DFT results

interstitial C near the interface of SiO2 on Si3N4, 1.3 Å into the amorphous SiO2 from interface 2, bonded to 1 N + 1 O + 1 Si at charge +2, bonded to 1 O + 2 Si at charge -2; DFT-HSE06 (remark: one site in one model; one charge is only metastable; the defect moves or rebonds away from this site; its depth differs with its charge; this method missed its lab check; includes rebonding); vertical level above valence band of amorphous Si3N4 (charge +1 to 0): 3.12 eV; relaxation energy after the vertical transition (charge +1 to 0): 3.70 eV; mass-weighted displacement ΔQ between the charge states (+1/0): 18.5 amu^½ Å